According to DFT-HSE06, an O vacancy with added 2 F near the interface of SiO2 on the polar faces of 4H-SiC (0.9 Å into the amorphous SiO$_2$ from interface 1, the Si face (0001) of 4H-SiC against SiO$_2$) (remark: one site in one model; not checked against measurements) has a binding energy (positive if bound) relative to 2 separate atoms of interstitial F 3.2 Å into the amorphous SiO2 (Fermi level at the VBM of 4H-SiC) of 7.31 eV, a binding energy (positive if bound) relative to 2 separate atoms of interstitial F 3.2 Å into the amorphous SiO2 (Fermi level at mid-gap of 4H-SiC) of 5.20 eV and a binding energy (positive if bound) relative to 2 separate atoms of interstitial F 3.2 Å into the amorphous SiO2 (Fermi level at the CBM of 4H-SiC) of 2.07 eV.